1. zinc monoxide, V(Zn)–Ga(Zn) center, charge +1, spin 1, about Cs symmetry, nucleus: Zn with 4 O at 1.94 to 2.00 Å, 2.0 Å from the atom with the most spin, mean of 2 alike, the lower in isotropic coupling's size of 2 such: r²SCAN on HSE06 geometries quadrupole coupling eQVzz/h of ⁶⁷Zn 13.6 MHz, net spin on the atom (in its Voronoi cell) 0.012 electrons